Calculated properties

Task: estimate the r²SCAN+rVV10 result for an unsupported 5-cation-layer HfO2 (111) slab cleaved from the monoclinic P21/c phase (with 1 × (O replaced by 2 Cl) on each face per 49 Å² cell) (remark: not checked against measurements).
Answer: average cation Bader charge in cation layer 1 from the surface (averaged over both surfaces) 2.62 e, average cation Bader charge in cation layer 2 from the surface (averaged over both surfaces) 2.65 e and average cation Bader charge in cation layer 3 from the surface (averaged over both surfaces) 2.65 e

Q: What does r²SCAN+rVV10 give for a substrate-free ZrO2 film with a thickness of 6 cation layers, cut parallel to the (001) plane of the polar Pca21 crystal (polar axis c, with 1 H2O taken up on each face and 1 × (H⁺ taken off on the positive face and H⁺ added on the negative face) per 27 Å² cell) (remark: not checked against measurements)?
A: The mean cation q_Bader (cation layer 1 from the +P face) is 2.64 e, the mean cation q_Bader (cation layer 2 from the +P face) is 2.68 e, the mean cation q_Bader (cation layer 3 from the +P face) is 2.68 e, the mean cation q_Bader (cation layer 4 from the +P face) is 2.68 e, the mean cation q_Bader (cation layer 5 from the +P face) is 2.68 e and the mean cation q_Bader (cation layer 6 from the +P face) is 2.68 e.

Q: What does r²SCAN+rVV10 give for a substrate-free Hf0.5Zr0.5O2 film with a thickness of 4 cation layers, cut parallel to the (001) plane of the polar Pca21 crystal (polar axis c, Hf and Zr in alternate planes, in-plane lattice relaxed, with areas as cut, bare, faces named by its polarization as cut) (remark: not checked against measurements; the film left that phase as it relaxed, and what it became depends on the search)?
A: The mean cation q_Bader (cation layer 1 from the +P face) is 2.61 e, the mean cation q_Bader (cation layer 2 from the +P face) is 2.64 e, the mean cation q_Bader (cation layer 3 from the +P face) is 2.64 e and the mean cation q_Bader (cation layer 4 from the +P face) is 2.61 e.

Q: What does r²SCAN+rVV10 give for a free-standing (101) film of 4 cation layers cut from anatase (I41/amd) TiO2 (2×1 cell, with 1 × (O replaced by 2 F) on each face per 39 Å² cell) (remark: not checked against measurements)?
A: The average cation Bader charge in cation layer 1 from the surface (averaged over both surfaces) is 2.35 e and the average cation Bader charge in cation layer 2 from the surface (averaged over both surfaces) is 2.36 e.

Task: estimate the r²SCAN+rVV10 result for a free-standing (110) film of 11 cation layers cut from zinc blende (F-43m) ZnO (indexed on a 4.5 × 4.5 × 4.5 Å cell, bare) (remark: not checked against measurements).
Answer: average cation Bader charge in cation layer 1 from the surface (averaged over both surfaces) 1.22 e, average cation Bader charge in cation layer 2 from the surface (averaged over both surfaces) 1.25 e, average cation Bader charge in cation layer 3 from the surface (averaged over both surfaces) 1.25 e, average cation Bader charge in cation layer 4 from the surface (averaged over both surfaces) 1.26 e, average cation Bader charge in cation layer 5 from the surface (averaged over both surfaces) 1.26 e and average cation Bader charge in cation layer 6 from the surface (averaged over both surfaces) 1.26 e

Q: What does r²SCAN+rVV10 give for a (010) slab in vacuum with 7 cation layers cleaved from bulk θ-Al2O3 (space group C2/m) (indexed on a 11.8 × 2.9 × 5.6 Å cell, bare) (remark: not checked against measurements; it may have no barrier to the lower form; only metastable)?
A: The average cation Bader charge in cation layer 1 from the surface (averaged over both surfaces) is 2.48 e, the average cation Bader charge in cation layer 2 from the surface (averaged over both surfaces) is 2.49 e, the average cation Bader charge in cation layer 3 from the surface (averaged over both surfaces) is 2.51 e and the average cation Bader charge in cation layer 4 from the surface (averaged over both surfaces) is 2.50 e.